When Zr10Sn6Sb (P-31m) (no spin) is calculated with DFT (r2SCAN), the density is 7.53 g/cm³, the cohesive energy is 5.35 eV/atom and the states at Fermi level is 0.48 per eV per atom. We ran DFT (r2SCAN) on Mn2Be3Si (P63/mmc) and found that its density is 4.79 g/cm³, its cohesive energy is 4.02 eV/atom and its states at Fermi level is 0.35 per eV per atom.